First-principles data

silanol-terminated SiO2 (α-cristobalite, (101) face) with 4.9 single ≡Si–OH sites per nm², Hf atom (in BCl3HHfO2; bonded to 2 O and 3 Cl, and to O of the surface) of the adsorbed product of the step B-O-H* + HfCl4 → B-O-HfCl3* + HCl (earlier: BCl3 binds at O-H and loses Cl as HCl, then H2O replaces the grafted group's Cl with OH, releasing HCl (twice)), coverage 0.61 × 10¹⁴ cm⁻² by HSE06 ΔSCF on r²SCAN+rVV10 geometries (remark: not checked against measurements; the product may have lower forms; less sure for a transition metal in a compound) -> core-level Hf 4f7/2 binding-energy shift (relative to Hf bonded to 4 Cl in gaseous HfCl4) -1.28 eV
amorphous HfO2 with 6.7 OH per nm², surface Hf atom (bonded to 6 O, and to O of the adsorbate; 3.3 Å below the adsorbate-free surface's top heavy atom; one of 2 alike) beside intact adsorbed hexafluoroacetylacetone (enol), coverage 0.84 per nm² by r²SCAN ΔSCF on r²SCAN+rVV10 geometries (remark: its lab check passed, but had no case like this; one small patch, and a learned potential made the glass; at best metastable, as a reacted form is lower; a bond of the surface opens; less sure for a transition metal in a compound) -> core-level Hf 4f7/2 binding-energy shift (relative to the substrate's own line) 0.48 eV, initial-state part of the Hf 4f7/2 shift (relative to the substrate's own line) 0.47 eV, final-state (screening) part of the Hf 4f7/2 shift (relative to the substrate's own line) 0.01 eV
bare Si(100) p(2×2) surface with tilted dimers, Hf atom (in C9H24HfN3; bonded to 3 N, and to Si of the surface) of the adsorbed product of the step Hf(NEtMe)4 → Hf(NEtMe)3* + NEtMe*, coverage 0.85 × 10¹⁴ cm⁻² by r²SCAN ΔSCF on r²SCAN+rVV10 geometries (remark: not checked against measurements; the product may have lower forms; less sure, as electrons probably drifted into a level that the hole pulls down; less sure for a transition metal in a compound) -> core-level Hf 4f7/2 binding-energy shift (relative to Hf bonded to 4 N in gaseous Hf(NEtMe)4) 0.73 eV, final-state (screening) part of the Hf 4f7/2 shift (relative to Hf bonded to 4 N in gaseous Hf(NEtMe)4) -1.92 eV
NH2/NH-terminated β-Si3N4(0001) with 6.0 NH2 nm⁻² and 6.0 NH nm⁻², Hf atom (in C6H18HfN3; bonded to 3 N, and to 2 N of the surface) of the adsorbed product of the step N-Hf(NEtMe)3* + NH3 → N-Hf(NH2)(NEtMe)2* + HNEtMe (earlier: Hf(NEtMe)4 binds at N-H and loses NEtMe as HNEtMe), coverage 0.67 × 10¹⁴ cm⁻² by HSE06 ΔSCF on r²SCAN+rVV10 geometries (remark: not checked against measurements; the product may have lower forms; less sure for a transition metal in a compound) -> core-level Hf 4f7/2 binding-energy shift (relative to Hf bonded to 4 N in gaseous Hf(NEtMe)4) -1.02 eV
bare cubic TaN(100), distorted, Hf atom (bonded to 4 Cl, and to N of the surface) of intact adsorbed HfCl4, coverage 0.65 per nm² by PBEsol ΔSCF on r²SCAN+rVV10 geometries (remark: not checked against measurements; the thin slab distorts; the surface is metastable, as it has a lower form; the slab is probably too thin, so it may be 0.4 eV off; less sure for a transition metal in a compound) -> core-level Hf 4f7/2 binding-energy shift (relative to Hf bonded to 4 Cl in gaseous HfCl4, after adding the adsorbate-free surface's work function) -4.94 eV
(0001)-oriented α-Al2O3 with its surface hydroxylated to 15.3 bridging OH per nm², Hf atom (in C6H16HfN2; bonded to 2 N, and to 3 O of the surface) of the adsorbed product of the step O-H* + O-Hf(NEtMe)3* → (O)2Hf(NEtMe)2* + HNEtMe (earlier: Hf(NEtMe)4 binds at O-H and loses NEtMe as HNEtMe), coverage 0.73 × 10¹⁴ cm⁻² by PBEsol ΔSCF on r²SCAN+rVV10 geometries (remark: not checked against measurements; the product may have lower forms; less sure for a transition metal in a compound) -> core-level Hf 4f7/2 binding-energy shift (relative to Hf bonded to 4 N in gaseous Hf(NEtMe)4) -0.44 eV
clean W(110) surface, Hf atom (bonded to 4 F, and to W of the surface) of intact adsorbed HfF4, coverage 0.88 × 10¹⁴ cm⁻² by r²SCAN ΔSCF on r²SCAN+rVV10 geometries (remark: not checked against measurements; less sure for a transition metal in a compound) -> core-level Hf 4f7/2 binding-energy shift (relative to Hf bonded to 4 F in gaseous HfF4, after adding the adsorbate-free surface's work function) -4.62 eV, initial-state part of the Hf 4f7/2 shift (relative to Hf bonded to 4 F in gaseous HfF4, after adding the adsorbate-free surface's work function) -0.46 eV, final-state (screening) part of the Hf 4f7/2 shift (relative to Hf bonded to 4 F in gaseous HfF4, after adding the adsorbate-free surface's work function) -4.16 eV